Simulation summary

When the reaction acac* → CH3C(CH)O* + CH3CO* on Al-terminated RuAl(100) (acac: acetylacetonate) is calculated with optB88-vdW//rev-vdW-DF2 (remark: not checked against measurements), the reaction energy (each species adsorbed separately) is 0.36 eV. We ran rev-vdW-DF2//r²SCAN+rVV10 on the reaction O-H* + Ru(tmm)(CO)3 → O-Ru(CO)3(tmm·H)* (Ru(tmm)(CO)3 = tricarbonyl(trimethylenemethane)ruthenium) at a full inhibitor layer of bis(dimethylamino)dimethylsilane (bound by SiMe2(NMe2)2 + H* → SiC4H12N* + C2H7N; 1.9 per nm²), less one molecule per cell, on disordered RuO2 layer on Ru(0001), with 3.8 OH per nm² (a model of ruthenium's native oxide) (1.57 nm² cell) (remark: not checked against measurements; its electronic state is in doubt; one patch of a glass that a learned potential made; other bonds change too) and found that its reaction energy (from the separated reactants to the adsorbed products) is -0.81 eV. We ran r²SCAN+rVV10//rev-vdW-DF2 on the reaction SiHI2(a) → SiI2(a) + H(a) on δ-Ni2Si(100), Ni termination, b < a < c axis convention (remark: not checked against measurements; a bond is so stretched that an adsorbate may be little more than its pieces) and found that its reaction energy (each species adsorbed separately) is 0.22 eV. When the reaction C6H6* → CHCHCHCHCHCH* on W(110) is calculated with RPBE//rev-vdW-DF2 (remark: not checked against measurements), the reaction energy (each species adsorbed separately) is -0.34 eV. When the dissociation of adsorbed SiH2Cl2 into adsorbed SiH2Cl and Cl on the Si-terminated (111) surface of C54-phase TiSi2 with 8.8 preadsorbed Si atoms per nm² (supercell area of 1.36 nm²) is calculated with r²SCAN+rVV10//rev-vdW-DF2 (remark: not checked against measurements), the reaction energy (each species adsorbed separately) is -0.53 eV. When the reaction Mo(CO)5* + H2 → Mo(CO)4(H2)* + CO on β-Si3N4(0001) with 6.0 OH and 6.0 NH per nm², carrying the product of Mo(CO)6 → Mo(CO)5* + CO (1.50 nm² cell) is calculated with r²SCAN+rVV10 (remark: not checked against measurements; the slab has a lower form), the reaction energy (from the separated reactants to the adsorbed products) is 0.77 eV, the reaction energy (from the separated reactants to the separated products) is 0.99 eV and the desorption energy of the gaseous product is 0.22 eV. We ran rev-vdW-DF2//r²SCAN+rVV10 on the reaction O-Sn(NMe2)3* + O → O-Sn(NMe2)2(NMeCH2)* + OH (hydrogen abstraction by a radical; following O-H* + Sn(NMe2)4 → O-Sn(NMe2)3* + HNMe2; the grafted Sn is bonded to one O of the surface) on α-cristobalite SiO2(101) with 4.9 single silanols per nm² (1.63 nm² cell) (remark: not checked against measurements) and found that its reaction energy (from the separated reactants to the separated products, at the best site found) is -0.76 eV. We ran HSE06-D3(BJ)//r²SCAN+rVV10 on the reaction [C4H9O3P]H* + Hf(NMe2)4 → [C4H9O3P]Hf(NMe2)3* + HNMe2 (Hf(NMe2)4 = tetrakis(dimethylamido)hafnium) at a full inhibitor layer of butylphosphonic acid (bound by BuPO3H2 + OH* → PC4H10O3* + H2O; 5.6 per nm²), less one molecule per cell, on Cu2O(100) with 5.6 bridging OH per nm² (a model of copper's native oxide) (1.43 nm² cell) (remark: not checked against measurements; a surface atom is drawn up, over an unknown barrier; its electronic state is in doubt; other bonds change too; the reference layer relaxed to a lower form) and found that its reaction energy (from the separated reactants to the adsorbed products) is 1.05 eV and its reaction energy (from the separated reactants to the separated products) is 1.32 eV. We ran optB88-vdW//rev-vdW-DF2 on the elementary step HCHO* → HCO* + H* on the Si-terminated (011) surface of PtSi (axes b < a < c) (remark: not checked against measurements) and found that its reaction energy (each species adsorbed separately) is 0.55 eV. We ran optB88-vdW//r²SCAN+rVV10 on the reaction O-[C4H12NSi]* + MoCl5 → O-MoCl4* + [C4H12NSi]Cl at a full inhibitor layer of bis(dimethylamino)dimethylsilane (bound by SiMe2(NMe2)2 + H* → SiC4H12N* + C2H7N; 1.7 per nm²) on amorphous HfO2 with 6.7 OH/nm² (surface cell area 1.19 nm²) (remark: not checked against measurements; one patch of a glass that a learned potential made; other bonds change too) and found that its reaction energy (from the separated reactants to the adsorbed products) is -1.30 eV and its reaction energy (from the separated reactants to the separated products) is -0.29 eV. We ran rev-vdW-DF2//r²SCAN+rVV10 on the etch step *MoOF + *F → MoOF2(g) (the Mo is an adatom, and takes F from the terrace) on Mo(110) with 3.6 F per nm² on its terrace (1.12 nm² cell) (remark: not checked against measurements) and found that its reaction energy (to the adsorbed products, before desorption) is 0.69 eV and its reaction energy (to the adsorbed product in its lowest form found) is 0.55 eV. When the reaction Ta-O + HF → Ta-F + H-O of one molecule with one Ta-O bond in a-Ta2O5 (at a typical 1.9 Å bond making Ta–O–Ta angles of 125° and 140°, target Ta bonded to 6 O, leaving O to 3 Ta) is calculated with r²SCAN+rVV10 (remark: this method missed its lab check on reaction energies; a learned potential made the glass; the search is unsure in glasses with a metal; the molecule splits at another bond first; the attacked bond doesn't fully break), the reaction energy (from the free gas and the empty glass, negative if favourable) is 0.39 eV.